DFT results

Calculations on NiAg2Al3 (space group P3m1) with MACE-MPA-0 (machine-learned potential) yield a formation energy of -0.07 eV/atom.

Calculations on Ga6AlSb3As4 (space group Imm2) with vdW-DF2 yield a formation energy of -0.28 eV/atom.

With DFT-LDA, we obtain for monoclinic CaPtP$_6$ (space group C2/m) (remark: doubtful: it includes the strain energy of another functional's geometry) a formation energy of -0.43 eV/atom.

Calculations on rhombohedral Pb$_3$BeS$_2$Se$_2$ (space group R3m) with DFT (PBEsol) yield a formation energy of -0.40 eV/atom.

With vdW-DF2, we obtain for K3NaCl8F4 (space group I4/mmm) (remark: doubtful: it includes the strain energy of another functional's geometry) a formation energy of -1.79 eV/atom.

With HSE06 hybrid DFT, we obtain for tetragonal Ta$_2$NiSi$_2$ (space group P4/mbm) (remark: doubtful: it includes the strain energy of another functional's geometry) a formation energy of -0.50 eV/atom.

With PET-OMAD-S (machine-learned potential), we obtain for orthorhombic WNb (space group Cmmm) a formation energy of -0.02 eV/atom.

With r2SCAN meta-GGA, we obtain for tetragonal NaSnTe$_2$ (space group I4/mcm) a formation energy of -0.53 eV/atom.

Calculations on orthorhombic Au$_2$GaAl$_2$ (space group Cmc2$_1$) with HSE06 hybrid DFT yield a formation energy of -0.24 eV/atom.

Calculations on monoclinic Y$_4$Pt$_4$Ga (space group C2/m) with r2SCAN meta-GGA yield a formation energy of -1.25 eV/atom.

With vdW-DF2, we obtain for orthorhombic FeCo$_4$Pt$_6$Rh (space group Pmm2) (remark: doubtful: it includes the strain energy of another functional's geometry) a formation energy of 0.08 eV/atom.

With MACE-MPA-0 (machine-learned potential), we obtain for monoclinic Co$_3$NiGe$_4$ (space group Pm) a formation energy of -0.26 eV/atom.

Calculations on tetragonal RhPdAs (space group P4/nmm) with SCAN+rVV10 yield a formation energy of -0.55 eV/atom.

Calculations on hexagonal Ge$_3$Sn$_2$C$_3$ (space group P$\bar{6}$m2) with r²SCAN+rVV10 yield a formation energy of 1.75 eV/atom.

With SevenNet-0+D3(BJ) (machine-learned potential), we obtain for trigonal NaZnCoH$_6$ (space group P312) a formation energy of -0.14 eV/atom.

With SevenNet-0 (machine-learned potential), we obtain for tetragonal Pb$_2$BeSTe$_2$ (space group I4/mmm) a formation energy of -0.14 eV/atom.

With r2SCAN meta-GGA, we obtain for trigonal CsYMnCl$_6$ (space group P$\bar{3}$1c) a formation energy of -2.25 eV/atom.

With PET-OMat-S (machine-learned potential), we obtain for rhombohedral TlGaSeTe (space group R3m) (remark: doubtful: it includes the strain energy of another functional's geometry) a formation energy of -0.24 eV/atom.

Calculations on hexagonal Ni$_3$GeTe$_2$ (space group P6$_3$/mmc) with optB88-vdW (remark: doubtful: it includes the strain energy of another functional's geometry) yield a formation energy of -0.12 eV/atom.

With GAM, we obtain for Au2CuZn (space group P4/mmm) a formation energy of -0.12 eV/atom.

Calculations on Ti5Cr3 (space group P4/mmm) with r2SCAN meta-GGA yield a formation energy of 0.19 eV/atom.

With r²SCAN-L, we obtain for Hf3InC (space group Cmcm) (remark: doubtful: it includes the strain energy of another functional's geometry) a formation energy of -0.60 eV/atom.

Calculations on Li₂ZnGeS₂Se₂ (space group #42) with DFT-LDA yield a formation energy of -0.85 eV/atom.

With r2SCAN meta-GGA, we obtain for trigonal HfRuCl$_6$ (space group P$\bar{3}$1m) (remark: doubtful: it includes the strain energy of another functional's geometry) a formation energy of -1.55 eV/atom.